{"compound": "ScGa3N4", "space_group": "Cm", "system": "palladium at an interstitial site (Pd_i)", "method": "the study of a defect (r²SCAN, against HSE06's band edges)", "ΔEf of the defect at midgap under optimal growth conditions for its formation [eV]": 5.15, "formation energy of the interstitial with the Fermi level at midgap, referenced to the pure element [eV]": 4.12}
{"compound": "ZnInAsSe", "space_group": "R3m", "system": "chlorine at an interstitial site (Cl_i)", "method": "the study of a defect (r²SCAN+rVV10, against HSE06's band edges, with one trapped carrier's self-interaction removed)", "ΔEf of the defect at midgap under optimal growth conditions for its formation [eV]": 2.22, "formation energy of the interstitial with the Fermi level at midgap, referenced to the pure element [eV]": 0.51}
{"compound": "CdBe4Te5", "space_group": "I-4m2", "system": "copper-for-cadmium substitution (Cu_Cd)", "method": "the study of a defect (r²SCAN+rVV10, against HSE06's band edges, with one trapped carrier's self-interaction removed)", "ΔEf of the defect at midgap under optimal growth conditions for its formation [eV]": -0.60, "formation energy of the defect on its preferred site (Fermi level at midgap, most favourable chemical potentials) [eV]": -0.60}
{"compound": "HgCdSeS", "space_group": "R3m", "system": "hydrogen at an interstitial site (H_i)", "method": "the study of a defect (r²SCAN, against HSE06's band edges)", "ΔEf of the defect at midgap under optimal growth conditions for its formation [eV]": 0.66}
{"compound": "Cu2InGaTe2Se2", "space_group": "C2", "system": "sulfur at an interstitial site (S_i)", "method": "the study of a defect (r²SCAN+rVV10, against HSE06's band edges)", "ΔEf of the defect at midgap under optimal growth conditions for its formation [eV]": 1.77, "formation energy of the interstitial with the Fermi level at midgap, referenced to the pure element [eV]": 1.06}
{"compound": "Bi2Mg4O9", "space_group": "P-3c1", "system": "chlorine at an interstitial site (Cl_i)", "method": "the study of a defect (r²SCAN, against HSE06's band edges)", "ΔEf of the defect at midgap under optimal growth conditions for its formation [eV]": 4.72, "mid-gap formation enthalpy ΔHf of the Cl interstitial (Δμ_Cl = 0 relative to the element) [eV]": 3.52}
{"compound": "orthorhombic Y2W3O12", "space_group": "Pbcn", "system": "potassium at an interstitial site (K_i)", "method": "the study of a defect (r²SCAN, against HSE06's band edges, with one trapped carrier's self-interaction removed)", "ΔEf of the defect at midgap under optimal growth conditions for its formation [eV]": 0.51, "mid-gap formation enthalpy ΔHf of the K interstitial (Δμ_K = 0 relative to the element) [eV]": -2.77}
{"compound": "AgHg2BS4", "space_group": "Pmn21", "system": "cobalt-for-boron substitution (Co_B)", "method": "the study of a defect (r²SCAN, against HSE06's band edges)", "ΔEf of the defect at midgap under optimal growth conditions for its formation [eV]": 0.98, "formation energy of the defect on its preferred site (Fermi level at midgap, most favourable chemical potentials) [eV]": 0.98}
{"compound": "Zn3BeS4", "space_group": "R3m", "system": "fluorine at an interstitial site (F_i)", "method": "the study of a defect (r²SCAN, against HSE06's band edges, with one trapped carrier's self-interaction removed)", "ΔEf of the defect at midgap under optimal growth conditions for its formation [eV]": 1.09, "formation energy of the interstitial with the Fermi level at midgap, referenced to the pure element [eV]": -2.94}
{"compound": "scheelite-type YVO4", "space_group": "I41/a", "system": "calcium-for-yttrium substitution (Ca_Y)", "method": "the study of a defect (r²SCAN, against HSE06's band edges)", "ΔEf of the defect at midgap under optimal growth conditions for its formation [eV]": 0.44}
{"compound": "Cd3Te2S", "space_group": "P3m1", "system": "indium-for-cadmium substitution (In_Cd)", "method": "the study of a defect (r²SCAN+rVV10, against HSE06's band edges)", "ΔEf of the defect at midgap under optimal growth conditions for its formation [eV]": -0.28}
{"compound": "bixbyite In2O3", "space_group": "Ia-3", "system": "interstitial Al", "method": "the study of a defect (r²SCAN, against HSE06's band edges)", "ΔEf of the defect at midgap under optimal growth conditions for its formation [eV]": -0.80, "formation energy of the interstitial with the Fermi level at midgap, referenced to the pure element [eV]": -4.47}
{"compound": "BaHfN2", "space_group": "P4/nmm", "system": "potassium-for-barium substitution (K_Ba)", "method": "the study of a defect (r²SCAN, against HSE06's band edges)", "ΔEf of the defect at midgap under optimal growth conditions for its formation [eV]": 0.95}
{"compound": "Ca3SbBO3", "space_group": "P63/mmc", "system": "chlorine at an interstitial site (Cl_i)", "method": "the study of a defect (r²SCAN, against HSE06's band edges, with one trapped carrier's self-interaction removed)", "ΔEf of the defect at midgap under optimal growth conditions for its formation [eV]": 2.07, "formation energy of the interstitial with the Fermi level at midgap, referenced to the pure element [eV]": -0.92}
{"compound": "In7Te10", "space_group": "R32", "system": "magnesium-for-indium substitution (Mg_In)", "method": "the study of a defect (r²SCAN+rVV10, against HSE06's band edges)", "ΔEf of the defect at midgap under optimal growth conditions for its formation [eV]": 0.40}
{"compound": "Ag2CdSiTeS3", "space_group": "Cm", "system": "tin-for-tellurium substitution (Sn_Te)", "method": "the study of a defect (r²SCAN, against HSE06's band edges)", "ΔEf of the defect at midgap under optimal growth conditions for its formation [eV]": 1.76}
{"compound": "Ca2Hf3O8", "space_group": "C2/m", "system": "aluminum at an interstitial site (Al_i)", "method": "the study of a defect (r²SCAN, against HSE06's band edges, with one trapped carrier's self-interaction removed)", "ΔEf of the defect at midgap under optimal growth conditions for its formation [eV]": -1.54, "formation energy of the interstitial with the Fermi level at midgap, referenced to the pure element [eV]": -1.93}
{"compound": "GeAs2Se4", "space_group": "R-3m", "system": "nickel at an interstitial site (Ni_i)", "method": "the study of a defect (r²SCAN+rVV10, against HSE06's band edges)", "ΔEf of the defect at midgap under optimal growth conditions for its formation [eV]": 1.08, "formation energy of the interstitial with the Fermi level at midgap, referenced to the pure element [eV]": 0.18}
{"compound": "Sr2Al2O5", "space_group": "Ima2", "system": "Bi on Al's site", "method": "the study of a defect (r²SCAN, against HSE06's band edges)", "ΔEf of the defect at midgap under optimal growth conditions for its formation [eV]": 0.77}
{"compound": "GaAl7O12", "space_group": "R-3", "system": "carbon at an interstitial site (C_i)", "method": "the study of a defect (r²SCAN, against HSE06's band edges)", "ΔEf of the defect at midgap under optimal growth conditions for its formation [eV]": 8.44, "formation energy of the interstitial with the Fermi level at midgap, referenced to the pure element [eV]": 8.44}
{"compound": "Bi2Te3", "space_group": "C2/m", "system": "sulfur at an interstitial site (S_i)", "method": "the study of a defect (r²SCAN+rVV10, against HSE06's band edges)", "ΔEf of the defect at midgap under optimal growth conditions for its formation [eV]": 1.21, "formation energy of the interstitial with the Fermi level at midgap, referenced to the pure element [eV]": 0.53}
{"compound": "CuAu-ordered InGaSb2", "space_group": "P-4m2", "system": "interstitial Fe", "method": "the study of a defect (r²SCAN+rVV10, against HSE06's band edges)", "ΔEf of the defect at midgap under optimal growth conditions for its formation [eV]": 2.12, "formation energy of the interstitial with the Fermi level at midgap, referenced to the pure element [eV]": 2.08}
{"compound": "zinc-blende CdS", "space_group": "F-43m", "system": "gallium at an interstitial site (Ga_i)", "method": "the study of a defect (r²SCAN, against HSE06's band edges)", "ΔEf of the defect at midgap under optimal growth conditions for its formation [eV]": 0.96, "formation energy of the interstitial with the Fermi level at midgap, referenced to the pure element [eV]": 0.96}
{"compound": "ErVO4", "space_group": "I41/a", "system": "fluorine at an interstitial site (F_i)", "method": "the study of a defect (r²SCAN, against HSE06's band edges)", "ΔEf of the defect at midgap under optimal growth conditions for its formation [eV]": 2.83, "formation energy of the interstitial with the Fermi level at midgap, referenced to the pure element [eV]": -0.06}
{"compound": "Te3SeO8", "space_group": "P-1", "system": "iron-for-selenium substitution (Fe_Se)", "method": "the study of a defect (r²SCAN+rVV10, against HSE06's band edges)", "ΔEf of the defect at midgap under optimal growth conditions for its formation [eV]": 1.97}
{"compound": "In3AlP4", "space_group": "P-43m", "system": "gold-for-indium substitution (Au_In)", "method": "the study of a defect (r²SCAN, against HSE06's band edges)", "ΔEf of the defect at midgap under optimal growth conditions for its formation [eV]": 1.62}
{"compound": "Cu2HgIn2S5", "space_group": "Cm", "system": "chromium-for-copper substitution (Cr_Cu)", "method": "the study of a defect (r²SCAN, against HSE06's band edges)", "ΔEf of the defect at midgap under optimal growth conditions for its formation [eV]": 1.40}
{"compound": "K3DyAs2S8", "space_group": "C2/c", "system": "beryllium at an interstitial site (Be_i)", "method": "the study of a defect (r²SCAN+rVV10, against HSE06's band edges)", "ΔEf of the defect at midgap under optimal growth conditions for its formation [eV]": 2.45, "formation energy of the interstitial with the Fermi level at midgap, referenced to the pure element [eV]": 0.00}
{"compound": "AgZnInSe3", "space_group": "Cm", "system": "lithium at an interstitial site (Li_i)", "method": "the study of a defect (r²SCAN+rVV10, against HSE06's band edges)", "ΔEf of the defect at midgap under optimal growth conditions for its formation [eV]": 0.76, "formation energy of the interstitial with the Fermi level at midgap, referenced to the pure element [eV]": -1.35}
{"compound": "Mg2AsN3", "space_group": "Cmc21", "system": "sodium at an interstitial site (Na_i)", "method": "the study of a defect (r²SCAN, against HSE06's band edges, with one trapped carrier's self-interaction removed)", "ΔEf of the defect at midgap under optimal growth conditions for its formation [eV]": 3.21, "formation energy of the interstitial with the Fermi level at midgap, referenced to the pure element [eV]": 2.13}
{"compound": "Ag2CdSiSe2S2", "space_group": "C2", "system": "P on S's site", "method": "the study of a defect (r²SCAN, against HSE06's band edges)", "ΔEf of the defect at midgap under optimal growth conditions for its formation [eV]": 0.98}
{"compound": "MgCd3Te4", "space_group": "P-43m", "system": "germanium-for-tellurium substitution (Ge_Te)", "method": "the study of a defect (r²SCAN+rVV10, against HSE06's band edges)", "ΔEf of the defect at midgap under optimal growth conditions for its formation [eV]": 2.27}